Simulation summary

formula	functional	remark	ΔH of reaction at 298 K [kJ/mol]
the gas-phase oxidative addition Ir(EtCp)(CO) + H2 → IrH2(EtCp)(CO)	r2SCAN-D4//ωB97X-D3(BJ)	the same calculation in ωB97M-V missed its lab check on transition metals' reaction enthalpies; strong spin-orbit coupling is left out	-238.2